{"compound": "non-crystalline In-Zn oxide of metal composition In:Zn = 5:1", "system": "O atom (bonded to 3 In and 1 Zn; 2.90 Å from the defect) at interstitial H (charge -1; as a hydroxyl; nearest metals Zn at 2.4 Å, Zn at 2.5 Å, In at 2.7 Å, In at 2.7 Å and In at 3.5 Å)", "method": "r2SCAN", "remark": "not checked against measurements; a learned potential made the glass; it may ionize in a larger cell; metals trap two of the electrons, and in HSE06 such forms are almost never as stable as charge +1; includes a lasting rearrangement of the glass; without the cell's charged background, about 0.2 eV higher per unit of positive charge; with the core hole its sign may differ", "initial-state O 1s binding-energy shift (relative to its element's mean in the defect-free film) [eV]": 0.03, "initial-state O 1s binding-energy shift (relative to the same atom without the defect) [eV]": -0.24}
{"compound": "amorphous form of InGaZnO4", "system": "Ga atom (bonded to 4 O; 3.30 Å from the defect) at interstitial H (charge -1; as H on metal; nearest metals Zn at 1.8 Å, In at 1.8 Å, In at 2.6 Å, In at 3.2 Å and Ga at 3.3 Å)", "method": "r2SCAN", "remark": "not checked against measurements; a learned potential made the glass; usually not the lowest form at this charge; includes a lasting rearrangement of the glass; without the cell's charged background, about 0.2 eV higher per unit of positive charge; with the core hole its sign may differ", "initial-state Ga 1s binding-energy shift (relative to its element's mean in the defect-free film) [eV]": 0.08, "initial-state Ga 1s binding-energy shift (relative to the same atom without the defect) [eV]": -0.01}
{"compound": "α-Al2O3(0001) (hydroxylated, bridging OH: 15.3 nm⁻²)", "system": "band of the O-H stretch of OH bonded to two Al (the lower in wavenumber of 2 such; 2 modes per cell) at the reacting site before the step O-H* + HfCl4 → O-HfCl3* + HCl, A_cell = 1.4 nm²", "method": "PBEsol", "remark": "not checked against measurements; rough, from few k-points", "infrared intensity (per cell, summed over both in-plane directions) [km/mol]": 53}
{"compound": "gaseous SbMe", "method": "ωB97M-V//PBE0-D3(BJ)", "ground-state spin multiplicity": 3}
{"compound": "H adatom defect on a suspended 1T-PtSe2 monolayer", "method": "rev-vdW-DF2", "remark": "such values missed their lab check", "transition level above valence band (+1/0) [eV]": 0.39, "transition level below conduction band (+1/0) [eV]": 0.92, "transition level relative to the vacuum level (+1/0) [eV]": -5.47, "transition level above valence band (0/-1) [eV]": 1.28, "transition level below conduction band (0/-1) [eV]": 0.03, "transition level relative to the vacuum level (0/-1) [eV]": -4.58}
{"compound": "clean (100)-oriented TiN surface", "system": "MoO2Cl2 adsorbed on a full inhibitor layer of benzotriazole (bound by benzotriazole → C6H4N3* + ½ H2; 5.0 per nm²), less one molecule per cell,, slab cell with a surface area of 1.78 nm²", "method": "optB88-vdW//r²SCAN+rVV10", "remark": "not checked against measurements; it binds more strongly between the inhibitors; its electronic state is in doubt", "molecular adsorption energy (negative if bound) [eV]": -0.51}
{"compound": "pristine Co(0001)", "system": "N atom (in C6H18N3Si; bonded to 2 C and Si) of reacted SiH(NMe2)3 (split into C6H18N3Si (on Co) and H (on Co)), 1.19 nm⁻² coverage", "method": "r²SCAN on r²SCAN+rVV10 geometries", "remark": "other products may be lower; the hole is probably overscreened in this small cell", "Bader charge of N (with the core hole, counting its charge) [e]": -1.31, "adsorbate's gain of Bader electrons with the core hole (which overstates the charge transfer)": 0.68}
{"compound": "orthorhombic Pca2_1 ZrO2 with Y and Si on 6.25% and 3.12% of the cation sites and compensating V_O on 1.56% of the O sites", "system": "at zero stress, single quasirandom Zr29Y2SiO63 supercell without domain walls, tensor axes: 1 long axis, 3 along P (P = 0 in fluorite)", "method": "LDA", "remark": "not checked against measurements", "piezoelectric constant e31 [C/m²]": -0.09, "piezoelectric constant e32 [C/m²]": -1.19, "piezoelectric constant e15 [C/m²]": 0.17, "piezoelectric constant e24 [C/m²]": 0.89}
{"compound": "elementary step CH3CCC(CH3)O* → CH3CCCCH3* + O* at the Al/Rh-terminated (110) surface of RhAl", "method": "RPBE//rev-vdW-DF2", "activation barrier from the adsorbed reactant [eV]": 1.26, "energy of the transition state relative to the gas-phase reactant [eV]": -0.18}
{"compound": "the reaction N2* → 2 N* on Al-terminated RuAl(100)", "method": "RPBE//rev-vdW-DF2", "energy of the transition state relative to the gas-phase reactant [eV]": 1.20}
{"compound": "gaseous Nb(NtBu)Cl2", "system": "name: (tert-butylimido)dichloroniobium", "method": "ωB97M-V//ωB97X-D3(BJ)", "remark": "a ground state's spin is unsure; spin-contaminated", "change in the anion's energy on relaxing from the neutral's geometry [eV]": -0.21}
{"compound": "gaseous InBr3(CO)", "system": "name: tribromo(carbonyl)indium", "method": "binary-encounter-Bethe (BEB) theory on Hartree-Fock orbitals with an ωB97M-V threshold", "remark": "not checked against measurements", "total electron-impact ionization cross section at 12 eV [Å²]": 0.728, "total electron-impact ionization cross section at 15 eV [Å²]": 3.51, "total electron-impact ionization cross section at 20 eV [Å²]": 7.73, "total electron-impact ionization cross section at 30 eV [Å²]": 13.0, "total electron-impact ionization cross section at 50 eV [Å²]": 17.0, "total electron-impact ionization cross section at 70 eV [Å²]": 17.6}
{"compound": "gas-phase electron-impact dissociative ionization MoF3Cl2 + e⁻ → F⁺ + MoF2Cl2 + 2e⁻", "method": "ωB97M-V//ωB97X-D3(BJ)", "remark": "not checked against measurements", "thermochemical threshold energy at 0 K [eV]": 21.02}
{"compound": "rutile titania", "system": "Al at an interstitial site (Al_i)", "method": "HSE06", "remark": "this charge state isn't settled", "distance from the Al atom to its nearest neighbour, O (charge +3) [Å]": 1.77, "distance from the Al atom to its nearest neighbour, O (charge +2) [Å]": 1.77}
{"compound": "h-boron nitride", "space_group": "P6_3/mmc", "system": "C-for-B substitution (C_B), at the measured lattice, charge 0, spin 1/2, about C3v symmetry, nucleus: B with 3 N at 1.44 Å, 4.34 Å from the atom with the most spin, mean of 3 alike", "method": "HSE06", "quadrupole coupling eQVzz/h of ¹¹B [MHz]": 3.68, "field-gradient asymmetry η": 0.01, "net spin on the atom (in its Voronoi cell) [electrons]": 0.007, "net p spin on the atom (in its PAW sphere) [electrons]": 0.003}
{"compound": "AlCl3 on the AlN(0001) surface with 3/4 ML NH2 and 1/4 ML NH3 on the top Al atoms", "system": "undissociated, 1.00 molecules/nm²", "method": "r²SCAN+rVV10", "remark": "the slab has an unscreened polarization field", "shortest bond from adsorbate Al to surface N [Å]": 2.05, "shortest hydrogen bond (N-H···Cl, from the surface's H to the acceptor) [Å]": 2.11, "largest change in Al-Cl bond length on adsorption [Å]": 0.250}
{"compound": "neutral loss of CO on electron ionization of gaseous FeCl2(CO)4 (products: FeCl2(CO)3⁺ + CO + 2 e⁻)", "method": "ωB97M-V//ωB97X-D3(BJ)", "remark": "not checked against measurements; a ground state's spin is unsure", "thermochemical threshold energy at 0 K [eV]": 9.34}
{"compound": "beta-Si3N4", "space_group": "P63/m", "system": "Ge on Si's site next to a vacancy of N, charge 0, spin 1/2, on the N site with 3 Si at a mean 1.73 Å, about Cs symmetry, nucleus: N with 3 Si at 1.71 to 1.72 Å, 4.69 Å from the atom with the most spin", "method": "DD-PBE0 on HSE06 geometries", "isotropic ¹⁴N hyperfine coupling a [MHz]": 23.7, "axial ¹⁴N hyperfine coupling b (A∥ = a + 2b) [MHz]": 4.24, "quadrupole coupling eQVzz/h of ¹⁴N [MHz]": -2.08, "net spin on the atom (in its Voronoi cell) [electrons]": 0.082}
{"compound": "the gas-phase dissociative electron attachment e⁻ + WOS → WO + S⁻", "method": "CCSD(T)//ωB97X-D3(BJ)", "remark": "not checked against measurements; some of this molecule's thresholds have a large triples correction; a ground state's spin is unsure", "thermochemical threshold energy at 0 K [eV]": 2.67}
{"compound": "tetragonal zirconium trialuminide", "system": "D0_23 structure", "method": "RPBE", "remark": "not checked against measurements", "product ρλ of resistivity and mean free path (constant mean free path, along a) [×10⁻¹⁶ Ω m²]": 16.4, "product ρλ of resistivity and mean free path (constant mean free path, along c) [×10⁻¹⁶ Ω m²]": 31.5, "product ρλ of resistivity and mean free path (constant mean free path, averaged over directions) [×10⁻¹⁶ Ω m²]": 19.6}
{"compound": "alpha-quartz silicon dioxide", "system": "H at an interstitial site complexed with H at an interstitial site (H_i–H_i), charge -1, spin 1/2, about C2 symmetry, nucleus: O with 2 Si at 1.61 Å, 3.07 Å from the atom with the most spin, mean of 2 alike", "method": "HSE06", "remark": "this charge is never the stable one", "isotropic ¹⁷O hyperfine coupling a [MHz]": -1.25, "axial ¹⁷O hyperfine coupling b (A∥ = a + 2b) [MHz]": -0.62, "quadrupole coupling eQVzz/h of ¹⁷O [MHz]": -5.44, "field-gradient asymmetry η": 0.20, "net spin on the atom (in its Voronoi cell) [electrons]": 0.004, "net p spin on the atom (in its PAW sphere) [electrons]": 0.002}
{"compound": "aqueous-phase reaction of H2O with SiH(SiH3)F-SiH3 (Si cluster model) that breaks the Si-Si bond", "system": "microsolvated by 3 additional waters, in pure water, associative channel", "method": "ωB97M-V/SMD//B3LYP-D4", "remark": "this method missed its lab check; in ωB97M-V/SMD it lies below a neighboring minimum, so is no barrier from that side", "Gibbs energy of the first transition state relative to the separated reactants (Si-O forms and 2 H transfers, 25 °C) [kJ/mol]": 63.3}
{"compound": "[Si(OH)4](aq) + C6H6O3(aq) = [Si(C6H5O3)(OH)3](aq) + H2O", "system": "ligand, in any protonation state: maltolate", "method": "ωB97M-V/SMD//B3LYP-D4 with no outer waters", "remark": "not checked against measurements, and ωB97M-V/SMD's mean absolute error on binding constants is 8.1 log units", "log10 of the equilibrium constant at 25 °C": -1.8, "standard Gibbs energy of reaction at 25 °C [kJ/mol]": 10.2}
{"compound": "CHCHCHC(CH)CHC adsorbate on Rh(111)", "method": "rev-vdW-DF2", "remark": "this method missed its lab check", "formation energy (against CH4(g) and H2(g)) [eV]": 6.60}